1. SnPd4Ca2Si3 [No. 115]: r²SCAN worst-axis resistivity scaling figure of merit ρ0 × λ 38.4 ×10⁻¹⁶ Ω m²
2. La6Mg5Ag [Cmmm]: r²SCAN worst-axis resistivity scaling figure of merit ρ0 × λ 24.2 ×10⁻¹⁶ Ω m²
3. TlAgMnBr5 [C2/c]: r2SCAN+U+rVV10 worst-axis resistivity scaling figure of merit ρ0 × λ 122 ×10⁻¹⁶ Ω m², degree of spin polarization of the current 100 %
4. Mo2NbTi8 [No. 12]: r²SCAN worst-axis resistivity scaling figure of merit ρ0 × λ 18.2 ×10⁻¹⁶ Ω m²